DFT results

CoRu₃Si₈ [No. 47]
functional: DFT (PBEsol)
density ρ: 5.795 g/cc
nearest-neighbor distance averaged over all atoms: 2.374 Å
a: 3.880 Å
length of lattice vector b: 6.175 Å
c-axis lattice parameter: 7.019 Å
average distance from the Ru site to its 8 nearest neighbors: 2.453 Å